Compound  Symmetry  System  Functional  V/N [Å^3/atom]
Ba2NiCu3Si2 (barium nickel copper silicide)  No. 156  -  r²SCAN  20.8
CaHfN2 (calcium hafnium nitride)  No. 129  -  LDA  15.1
Sr2LaFe3O9 (strontium lanthanum iron oxide)  No. 164  (0001)-plane biaxial strain: -0.5%  r²SCAN  11.3
IrNiSi (iridium nickel silicide)  No. 129  pressure: 3 GPa  BEEF-vdW  12.5